Calculated properties

We ran r2SCAN shifted to the HSE06 gap + spin-orbit coupling on tetragonal Li8N2Po (space group I41md, tetragonal) and found that its RI at 589 nm (polarization ⊥ c) is 2.65 and its nc(589 nm) is 2.63.
We ran r2SCAN meta-GGA on tetragonal Sr2Pd4AlSn3 (space group P-4m2, tetragonal) and found that its DOS(EF) is 0.53 per eV per atom.
When monoclinic CaFe3F9 (space group P21/m, monoclinic) is calculated with r2SCAN+U, the magnetic moment is 0.00 μ_B/atom.
When orthorhombic CaYNi2In4 (space group Amm2, orthorhombic) is calculated with r2SCAN meta-GGA, the free-carrier plasma frequency is 4.01 eV, the rms Fermi velocity ⟨v_F²⟩^(1/2) is 5.37 ×10⁵ m/s, the figure of merit ρ0λ is 17.3 ×10⁻¹⁶ Ω m², the minimum unscreened plasma frequency is 3.76 eV, the maximum plasma frequency is 4.45 eV and the ρ × λ (best axis) is 14.2 ×10⁻¹⁶ Ω m².
We ran r2SCAN+rVV10 on monoclinic SrRhPdBi2 (space group P21/m, monoclinic) and found that its atomic volume is 24.6 Å3/atom.
We ran r2SCAN meta-GGA on BaLaBiO4 (space group Imma) and found that its Pugh's ductility index (B/G) is 3.85, its longitudinal elastic wave velocity (vl) is 4.42 km s⁻¹, its transverse acoustic velocity is 1.94 km s⁻¹, its mean acoustic wave velocity is 2.19 km s⁻¹, its Debye temp. is 241 K and its κL,min is 0.63 W/m·K.
We ran r2SCAN meta-GGA on cubic Cr3AlC (space group Pm-3m, cubic) and found that its elastic constant C11 is 382 GPa, its elastic constant C12 is 49.3 GPa and its elastic constant C44 is 122 GPa.
We ran r2SCAN meta-GGA on rhombohedral Mg5Ta3N8 (space group R-3m, rhombohedral) and found that its interband part of Im ε(ω) at a photon energy of 0.5 eV is 3.8, its interband part of Im ε(ω) at a photon energy of 0.75 eV is 0.86, its interband part of Im ε(ω) at a photon energy of 1 eV is 0.27, its interband part of Im ε(ω) at a photon energy of 1.25 eV is 0.13, its interband part of Im ε(ω) at a photon energy of 1.5 eV is 0.69 and its interband part of Im ε(ω) at a photon energy of 2 eV is 0.73.
When trigonal CrSbPoO6 (space group P-31c, trigonal) is calculated with r2SCAN+U, the main component Vzz of the EFG tensor at Cr is 0.47 ×10²¹ V/m², the Cr-site field-gradient asymmetry parameter is 0.00, the magnitude of the Cr quadrupole coupling constant is 1.71 MHz, the highest pure quadrupole resonance frequency of chromium is 0.856 MHz, the main component Vzz of the EFG tensor at Sb is 4.07 ×10²¹ V/m² and the Sb-site field-gradient asymmetry parameter is 0.01.
We ran r2SCAN meta-GGA on Ba2CuZnO2Se2 (space group P3m1) and found that its spontaneous magnetization is 0.054 T and its degree of spin polarisation at the Fermi energy is -63 %.
We ran r2SCAN meta-GGA on tetragonal Y5Ir4Ag (space group P4/mmm, tetragonal) and found that its interband part of Im ε(ω) at a photon energy of 3 eV is 7.6 and its interband part of Im ε(ω) at a photon energy of 5 eV is 12.
When Ca3Tm2UN6 (space group C2/m) is calculated with r2SCAN meta-GGA (remark: 4f levels left out), the hull distance is 0.0 meV atom⁻¹ and the crystallographic density Dx is 7.51 g/cm3.
When orthorhombic Fr2Mn3S4 (space group Ibam, orthorhombic) is calculated with r2SCAN+rVV10 shifted to the HSE06 gap, the n(0) is 2.14, the ion-clamped dielectric constant is 4.57, the real part of the complex refractive index at 589 nm is 2.22, the static electronic birefringence is 0.093, the Δn(589 nm) is 0.116 and the Vd is 17.
We ran r2SCAN meta-GGA on hexagonal HfFeSb (space group P-62m, hexagonal) and found that its free-carrier plasma frequency is 1.71 eV, its rms Fermi velocity ⟨v_F²⟩^(1/2) is 2.21 ×10⁵ m/s, its figure of merit ρ0λ is 39.6 ×10⁻¹⁶ Ω m², its minimum unscreened plasma frequency is 1.26 eV, its maximum plasma frequency is 2.38 eV and its ρ × λ (best axis) is 22.1 ×10⁻¹⁶ Ω m².
When Na3Ca2TeO6 (space group C2/m) is calculated with r2SCAN meta-GGA, the Te local moment is 0.12 μB.
When Ti4MnSb2 (space group I4/mcm) is calculated with r2SCAN meta-GGA, the Bader partial charge averaged over Ti sites is 1.11 e, the Bader partial charge averaged over Mn sites is -1.65 e and the Bader partial charge averaged over Sb sites is -1.39 e.